DFT results

In$_{3}$Ba$_{2}$SrAsSb$_{2}$ (space group #38) by HSE06 → calculated band gap 0.00 eV
SrCa$_{2}$Sn$_{4}$ (space group #71) by GGA-PBEsol → K$_{0}$ 38 GPa
GdVO$_{4}$ (space group #141), (100) biaxial strain, ε = +1.5% by DD-RSH-CAM → highest spin magnetic moment among all atomic sites 6.921 Bohr magnetons
Ba2RhAu (space group R3m) by HSE06 (remark: doubtful) → average electron speed at the Fermi level 3.149 10⁵ m/s
NaLaCu2I6 (space group R-3) by PET-OMat-S (machine-learned potential) → K$_{0}$ 15 GPa
CoWP2 (space group P63/mmc) by SOGGA11 → V/N 13.6 Å^3/atom
V2MoSe4Te2 (space group P-6m2) by HSE06 (remark: doubtful: it includes the strain energy of another functional's geometry) → formation energy per atom -0.68 eV per atom
Nb$_{5}$V$_{2}$ (space group #139), (001) biaxial strain, ε = -1.2% by GGA-PBEsol → strain-induced change in total energy 4.524 meV per atom, mean in-plane stress σ$_{∥}$ (positive = tensile) -3.418 GPa
Ce2IrGe (space group P21/m) by GGA-PBEsol → V/N 22.6 Å^3/atom
RuFeP$_{4}$ (space group #10) by GGA-PBEsol → isotropic shear modulus μ (Hill approximation) 154.4 GPa, Hill Young's modulus E$_{H}$ 369.2 GPa, VRH Poisson's ratio 0.196, v$_{L}$ (polycrystal) 8.363 km s⁻¹, polycrystalline transverse sound velocity 5.144 km s⁻¹
Zr$_{3}$Ta$_{3}$Ir$_{2}$ (space group #25) by LDA → density of states within about 0.2 eV of the Fermi energy 0.773 states/eV per atom
In$_{3}$Al$_{2}$PSb$_{4}$ (space group #5), (001) biaxial strain, ε = +1.5% by r2SCAN50 → calculated band gap 2.92 eV
TaAgGa$_{2}$ (space group #123) by AM05 → formation energy per atom -0.10 eV per atom
TiSnTaS6 (space group R3), +1.6% biaxial strain in the (0001) plane, other dimensions held by TASK → density of states within about 0.2 eV of the Fermi energy 0.200 states/eV per atom
GeClF$_{3}$ (space group #36), external pressure of 3 GPa by r2SCAN+D3(BJ) → lattice parameter a 6.842 Å, unit-cell edge length b 9.904 Å, lattice parameter c 4.587 Å, crystallographic density D$_{x}$ 3.527 g cm⁻³, mean NN distance 1.769 Å, ⟨d⟩ from the Ge site to its 3 NNs 1.699 Å
C$_{3}$H$_{6}$S (space group #14) by HSE06+D3(BJ) → V/N 10.3 Å^3/atom
Mg2LaTaO6 (space group R-3), +3% uniaxial strain along [11-20] by PET-MAD-S 1.6 (machine-learned potential) → V/N 13.0 Å^3/atom
NiPtF$_{6}$ (space group #149) by HSE06 → calculated band gap 4.03 eV
Rb$_{2}$Al$_{2}$Se$_{3}$S (space group #1), external pressure of 2 GPa by HSE06 → calculated direct gap E$_{g}$,dir 4.035 eV
FeV2InN (space group P4/mmm) by PET-OMat-S (machine-learned potential) (remark: without LO-TO splitting) → highest optical phonon frequency at Γ 586 cm^-1
C$_{9}$H$_{7}$N$_{3}$OS (space group #2) by LC-ωPBE → calculated direct gap E$_{g}$,dir 8.925 eV
Rh$_{5}$Pt (space group #65) by HSE06 (remark: without LO-TO splitting) → highest optical phonon frequency at Γ 240 cm^-1
Pt$_{5}$Pd$_{2}$Zn (space group #139), ε$_{biax}$ = +2.4% in the (100) plane, all other strains zero by r²SCAN (remark: doubtful) → strain-induced change in total energy 24.27 meV per atom
ScPtCuTl (space group #216) by r²SCAN → formation energy per atom -0.47 eV per atom